Compound, Symmetry, System, Theory, Remark, Result
Ni7CuGe2Si2, Pm, (100) surface, r2SCAN, "on the Cu side of (100), with the saddle 0.26 eV below the gas", H₂ dissociation barrier starting from the gas-phase molecule at the r2SCAN level 0 eV
ordered W₁.₅Mo₁.₅Te₄, "R3̄, #148", (011̄2) face, r2SCAN, "on (01−12), next to Mo", H₂ dissociation barrier starting from the gas-phase molecule at the r2SCAN level 0.28 eV; energy barrier for H₂ dissociation from the molecularly adsorbed state (r²SCAN) 0.81 eV; transition-state energy ETS for dissociative adsorption of H₂ (r²SCAN) 0.28 eV
K₆Bi₂O, "C2/m, #12", (100) face, "the study of a molecule's splitting in DFT (r²SCAN, on a path from the gas that only a learned potential relaxed)", on (100), H₂ dissociation barrier starting from the gas-phase molecule at the r2SCAN level 0 eV
spinel MnRh₂O₄, -, (111) face, "the study of a molecule's splitting in DFT (r²SCAN, on a path from the gas that only a learned potential relaxed)", on (111), H₂ dissociation barrier starting from the gas-phase molecule at the r2SCAN level 0 eV
ordered RhIn₀.₅Ga₀.₅, "P4/mmm, #123", (102) face, r2SCAN, "on (102), with the saddle 0.51 eV below the gas", H₂ dissociation barrier starting from the gas-phase molecule at the r2SCAN level 0 eV
Ni₂GeSe, "Pmma, #51", (111) face, r2SCAN, "on (111), next to Ni", H₂ dissociation barrier starting from the gas-phase molecule at the r2SCAN level 0.28 eV; transition-state energy ETS for dissociative adsorption of H₂ (r²SCAN) 0.28 eV
La3AlO, Pm-3m, (100) surface, "the study of a molecule's splitting in DFT (r²SCAN, on a path from the gas that only a learned potential relaxed)", on the La2O side of (100), H₂ dissociation barrier starting from the gas-phase molecule at the r2SCAN level 0 eV
ZrZnGa₂₂As₂₄, "I4̄m2, #119", (116) face, r2SCAN, "on the ZrZnGa10As12 side of (116), with the saddle 0.11 eV below the gas", H₂ dissociation barrier starting from the gas-phase molecule at the r2SCAN level 0 eV
Y₂Mg₃ONSe₃Br, "P2₁/m, #11", (113̄) face, r2SCAN, "on (11−3), next to N and Y", H₂ dissociation barrier starting from the gas-phase molecule at the r2SCAN level 0.11 eV; energy barrier for H₂ dissociation from the molecularly adsorbed state (r²SCAN) 0.24 eV; transition-state energy ETS for dissociative adsorption of H₂ (r²SCAN) 0.11 eV; r²SCAN co-adsorption energy of adjacent H₂ fragments -0.48 eV
Sc₃Ir₄Hg₂, "I4/mmm, #139", (001) face, r2SCAN, "on (001), nearest to Hg", H₂ dissociation barrier starting from the gas-phase molecule at the r2SCAN level 1.52 eV; transition-state energy ETS for dissociative adsorption of H₂ (r²SCAN) 1.52 eV; r²SCAN co-adsorption energy of adjacent H₂ fragments 1.36 eV
Ho₃Ga₈, "Immm, #71", (114) face, r2SCAN, "on (114), next to Ho", H₂ dissociation barrier starting from the gas-phase molecule at the r2SCAN level 0.25 eV; energy barrier for H₂ dissociation from the molecularly adsorbed state (r²SCAN) 0.49 eV; transition-state energy ETS for dissociative adsorption of H₂ (r²SCAN) 0.25 eV
Hf5Hg3N3, P3m1, (0001) surface, r2SCAN, "on the first side of (0001), next to Hg", H₂ dissociation barrier starting from the gas-phase molecule at the r2SCAN level 1.14 eV; transition-state energy ETS for dissociative adsorption of H₂ (r²SCAN) 1.14 eV; r²SCAN co-adsorption energy of adjacent H₂ fragments 0.49 eV
Sc₅Ir₄Si₁₀, "P4/mbm, #127", (110) face, r2SCAN, "on (110), with the saddle 0.08 eV below the gas", H₂ dissociation barrier starting from the gas-phase molecule at the r2SCAN level 0 eV
Sm₃Pd₃Ga₈, "Immm, #71", (001) face, r2SCAN, "on (001), with the saddle 0.07 eV below the gas", H₂ dissociation barrier starting from the gas-phase molecule at the r2SCAN level 0 eV
Ba12In3O4, Im-3, (110) surface, r2SCAN, "on the first side of (110), with the saddle 0.06 eV below the gas", H₂ dissociation barrier starting from the gas-phase molecule at the r2SCAN level 0 eV
Rh₂BiTe, "P6̄m2, #187", (101̄0) face, r2SCAN, "on the Bi side of (10−10), nearest to Rh", H₂ dissociation barrier starting from the gas-phase molecule at the r2SCAN level 0.15 eV
orthorhombic PtGe, -, (011) face, r2SCAN, "on (011), next to Pt", H₂ dissociation barrier starting from the gas-phase molecule at the r2SCAN level 0.64 eV; transition-state energy ETS for dissociative adsorption of H₂ (r²SCAN) 0.64 eV; r²SCAN co-adsorption energy of adjacent H₂ fragments 0.49 eV
LiNiCuZnSb2, I212121, (101) surface, r2SCAN, "on (101), nearest to Ni", H₂ dissociation barrier starting from the gas-phase molecule at the r2SCAN level 0.06 eV
ScTaGe₄, "Amm2, #38", (100) face, r2SCAN, "on (100), with the saddle 0.20 eV below the gas", H₂ dissociation barrier starting from the gas-phase molecule at the r2SCAN level 0 eV
NaCaCuSiC6, P3m1, (0001) surface, r2SCAN, "on the Na side of (0001), nearest to Na and Si", H₂ dissociation barrier starting from the gas-phase molecule at the r2SCAN level 0.66 eV; transition-state energy ETS for dissociative adsorption of H₂ (r²SCAN) 0.66 eV; r²SCAN co-adsorption energy of adjacent H₂ fragments 0.59 eV
CuTa₂S₄, "Pmn2₁, #31", (001) face, r2SCAN, "on the Cu side of (001), nearest to Cu", H₂ dissociation barrier starting from the gas-phase molecule at the r2SCAN level 0.23 eV; energy barrier for H₂ dissociation from the molecularly adsorbed state (r²SCAN) 0.71 eV; transition-state energy ETS for dissociative adsorption of H₂ (r²SCAN) 0.23 eV; r²SCAN co-adsorption energy of adjacent H₂ fragments 0.20 eV
Zr₃Tl₂C₂, "R3̄m, #166", (0001) face, r2SCAN, "on (0001), next to Tl", H₂ dissociation barrier starting from the gas-phase molecule at the r2SCAN level 1.2 eV; transition-state energy ETS for dissociative adsorption of H₂ (r²SCAN) 1.20 eV; r²SCAN co-adsorption energy of adjacent H₂ fragments 0.49 eV
Sc₃GaO₆, "Ia3̄, #206", (111) face, r2SCAN, "on (111), next to O and Sc", H₂ dissociation barrier starting from the gas-phase molecule at the r2SCAN level 0.48 eV; energy barrier for H₂ dissociation from the molecularly adsorbed state (r²SCAN) 0.60 eV; transition-state energy ETS for dissociative adsorption of H₂ (r²SCAN) 0.48 eV
Li₂NiZnSb₂, "I4̄2d, #122", (101) face, r2SCAN, "on the first side of (101), with the saddle 0.46 eV below the gas", H₂ dissociation barrier starting from the gas-phase molecule at the r2SCAN level 0 eV
Mn3Al4Cr2O12, I41/amd, (001) surface, r2SCAN, "on (001), next to Al and O", H₂ dissociation barrier starting from the gas-phase molecule at the r2SCAN level 0.76 eV; transition-state energy ETS for dissociative adsorption of H₂ (r²SCAN) 0.76 eV
ruarsite (RuAsS), -, (100) face, r2SCAN, "on (100), next to Ru and S", H₂ dissociation barrier starting from the gas-phase molecule at the r2SCAN level 0.6 eV; transition-state energy ETS for dissociative adsorption of H₂ (r²SCAN) 0.60 eV; r²SCAN co-adsorption energy of adjacent H₂ fragments -0.04 eV
cubic La₂O₃, -, (111) face, r2SCAN, "on (111), next to La and O", H₂ dissociation barrier starting from the gas-phase molecule at the r2SCAN level 0.28 eV; energy barrier for H₂ dissociation from the molecularly adsorbed state (r²SCAN) 0.38 eV; transition-state energy ETS for dissociative adsorption of H₂ (r²SCAN) 0.28 eV
CoGe, "Pnma, #62", (011) face, r2SCAN, "on (011), with the saddle 0.32 eV below the gas", H₂ dissociation barrier starting from the gas-phase molecule at the r2SCAN level 0 eV
Ni₂₆Bi₁₅S₁₆, "P1, #1", (001) face, r2SCAN, "on the NiS2 side of (001), with the saddle 0.43 eV below the gas", H₂ dissociation barrier starting from the gas-phase molecule at the r2SCAN level 0 eV
TlCu₇Pd₂₄S₁₄, "Cm, #8", (001) face, r2SCAN, "on the TlPd2 side of (001), with the saddle 0.16 eV below the gas", H₂ dissociation barrier starting from the gas-phase molecule at the r2SCAN level 0 eV
NaLiBaGeO₄, "I4̄, #82", (100) face, r2SCAN, "on (100), nearest to Na and O", H₂ dissociation barrier starting from the gas-phase molecule at the r2SCAN level 0.16 eV; energy barrier for H₂ dissociation from the molecularly adsorbed state (r²SCAN) 0.27 eV; transition-state energy ETS for dissociative adsorption of H₂ (r²SCAN) 0.16 eV; r²SCAN co-adsorption energy of adjacent H₂ fragments 0.09 eV
RhBiSb, P21/c, (100) surface, r2SCAN, "on (100), nearest to Rh", H₂ dissociation barrier starting from the gas-phase molecule at the r2SCAN level 0.09 eV